Computed values

DFT (r2SCAN) run on Cu2ZnSnTe3Se in Cm, no. 8 finished: free path beyond which half of the heat is carried at 300 K by the Boltzmann equation in r2SCAN = 128.4 nm, share of the heat-carrying phonons' scattering that is by four-phonon collisions at 300 K by the Boltzmann equation in r2SCAN = 13.8 %
the Bethe-Salpeter equation for an X-ray absorption spectrum (on r2SCAN's bands) run on LaZn2PN4 in I-42m finished: cross-section at the first peak of the P K edge by the Bethe-Salpeter equation = 0.28 Mb
DFT (r2SCAN) run on RbScO2 in P6_3/mmc, no. 194 finished: lattice thermal conductivity in its best direction at 300 K by the Boltzmann equation in r2SCAN = 10.00 W/(m K)
DFT (r2SCAN) run on Nd3N2 in P-3m1, no. 164 finished: density = 7.11 g/cm³, energy above competing phases = 10 meV/atom, states at Fermi level = 0.44 per eV per atom
r2SCAN, for the best-conducting or the mean polarisation run on Co2CuGe2 in Pmma, no. 51 (remark: above a zero of ε1 at 2.27 eV that is too damped to count) finished: energy of the lowest plasmon for the best-conducting or the mean polarisation = 18.48 eV
DFT (r2SCAN) run on SrCoAl4 in Pmma, no. 51 finished: volume = 18.8 Å³ per atom
linear response in r2SCAN run on TiNb5C4 in C2/m, no. 12 finished: electron-phonon coupling λ = 0.35
DFT (r2SCAN) run on defect chalcopyrite CdGa2S4, (100) surface plane finished: surface energy = 0.58 J/m²